{"formula": "HfSTe", "case": "sheet, +2.4% biaxial strain in its plane", "xc": "DFT (PBEsol)", "ionisation energy [eV]": 4.68}
{"formula": "Sn2SO", "case": "atomically thin sheet, +1% equibiaxial in-plane strain", "xc": "HSE06@PBE", "remark": "doubtful", "ionisation energy [eV]": 5.47}
{"formula": "WMoSe4", "case": "atomically thin sheet, +1% equibiaxial in-plane strain", "xc": "HSE06@PBE", "ionisation energy [eV]": 5.40}
{"formula": "ZrPtSe4", "case": "atomically thin sheet", "xc": "DFT (PBE)", "ionisation energy [eV]": 5.25}